Simulation summary

Compound; Symmetry; Case; Method; Remark; Result; observed
FeCo2Pt; P4/mmm; -; optB88-vdW; -; "D(E) averaged from about 0.2 eV below to about 0.2 eV above EF 1.051 states/eV per atom; average Fermi velocity 3.142 10⁵ m/s; degree of spin polarisation around EF -50.84 %; maximum atom-resolved spin moment 2.759 μB"; -
SrPbMo2O8; I-4; -; DFT-PBEsol; -; "hole effective mass mh* harmonically averaged over directions 1.972 m_e; G_VRH 29.51 GPa; Hill Young's modulus EH 78.06 GPa; highest Γ-point phonon frequency of the simulation cell 871.6 cm⁻¹; energy of mixing ΔE_mix (reference states: PbMoO4 and SrMoO4, both in space group I41/a) -0.508 meV atom⁻¹; Poisson's ratio (Voigt–Reuss–Hill average) 0.323"; -
SrYAl4; F-43m; biaxially strained by +0.5% in the (110) plane; PET-OMAD-S (machine-learned potential); -; lowest zone-center optical phonon frequency (negative if imaginary) 129.3 cm⁻¹; -
Hg2OS; Cm; -; SevenNet-l3i5 (machine-learned potential); -; heat of formation -0.13 eV/atom; -
LaPt3Ga4; P4/mmm; -; DFT (LDA); -; mean atomic volume 18.2 Å3/atom; -
CO2; P42/mnm; external pressure of 6 GPa; rVV10; -; lowest zone-center optical phonon frequency (negative if imaginary) 157.3 cm⁻¹; -
Ti3AuN; Pm-3m; biaxially strained by +2% in the (001) plane; HISS; -; calculated E_gap 0.00 eV; -
CsNaS2; Imm2; -; DFT (LDA); -; CBM effective mass 0.61 m_e; -
InBN2; P-4m2; -; DFT (LDA); -; "C13 162.2 GPa; C33 448.7 GPa; C44 127.8 GPa; Poisson's ratio (Voigt–Reuss–Hill average) 0.275; speed of sound (longitudinal, polycrystalline) 7.738 km/s; S-wave velocity of the polycrystalline material 4.308 km/s"; -
Sc6SnSi2Te3; C2/m; -; DFT-PBEsol; doubtful: it relaxed to a cell whose proportions differ from the given one's by over 8%; mean atomic volume 23.0 Å3/atom; -
LaGaSe2; P21; -; DFT-PBEsol; -; "minimum first-shell distance around Ga 2.498 Å; longest Ga bond length in the first coordination shell 3.219 Å"; -
Zr2FeIn; P4/mmm; -; mBEEF; doubtful: it relaxed to a cell whose proportions differ from the given one's by over 8%; "D(E) averaged from about 0.2 eV below to about 0.2 eV above EF 0.479 states/eV per atom; average Fermi velocity 3.656 10⁵ m/s; degree of spin polarisation around EF 22.44 %; maximum atom-resolved spin moment 1.949 μB"; -
PtCuAl2; I4/mmm; -; DFT-PBEsol; -; intrinsic resistivity at 300 K 10.1 uOhm cm; -
Al5N4; R-3m; -; rVV10; -; mean atomic volume 9.4 Å3/atom; -
BeZn3Se4; R3m; -; DFT-HSE06; -; mean atomic volume 21.6 Å3/atom; -
α-Ga2O3; -; biaxially strained by +3% in the (10-10) plane; PET-OMAD-S (machine-learned potential); -; "mean κ_lat (T = 300 K) 8.108 W/mK; in-plane (⊥ c) lattice thermal conductivity at 300 K 7.381 W/mK; lattice contribution to the c-axis thermal conductivity at 300 K 9.562 W/mK; average κL at 300 K (isotopically pure) 8.146 W/mK"; unstrained Ga2O3 (β, C2/m): thermal conductivity 0.2 W/(cm K), thermal conductivity 21 W/(m K)
Mg4CoPt3Sb4; P-43m; -; DFT-HSE06; -; bulk elastic modulus 103 GPa; -
Ca2ZrSnN4; P2/m; external pressure of 4 GPa; DFT-PBEsol; -; mean atomic volume 12.8 Å3/atom; -
CoPt7Ge2; Cm; -; DFT-r2SCAN; -; lowest zone-center optical phonon frequency (negative if imaginary) 48.04 cm⁻¹; -
SiC; P-6m2; external pressure of 3 GPa; r²SCAN+rVV10; -; calculated smallest direct gap 2.090 eV; SiC (3C, F-43m) at ambient pressure: smallest direct gap 5.8 eV (X5v-X1c critical point transition, assigned with band calculation, reflectivity)
YAgAs; P63/mmc; -; DFT (LDA); -; mean atomic volume 19.8 Å3/atom; -
LaLuO3; P-6m2; -; r²SCAN+D3(BJ); -; static relative permittivity 13.2; LaLuO3 (perovskite, Pnma): static permittivity 22 (single crystal)
WTiMo2Te8; Pmm2; at 2 GPa; vdW-DF-cx; -; D(E) averaged from about 0.4 eV below to about 0.4 eV above EF 0.445 states/eV per atom; -
Cu2HfSe3; C2/m; -; DFT-r2SCAN; -; hole effective mass mh* harmonically averaged over directions 0.510 m_e; -